Computed values

Calculations on CdPbSe2 (space group P4/mmm) with PET-OMAD-S (machine-learned potential) yield a shear modulus (Hill average) of 25.24 GPa, a Young's modulus (Hill average) of 65.81 GPa, an energy of mixing from PbSe and CdSe in the Fm-3m structure of 51.18 meV/atom, a Poisson's ratio (Hill average) of 0.304, a longitudinal speed of sound in a polycrystal of 3.393 km/s and a transverse speed of sound in a polycrystal of 1.802 km/s.
With MACE-MPA-0 (machine-learned potential), we obtain for GaSb a highest zone-centre vibration of the computed cell of 199.4 cm⁻¹.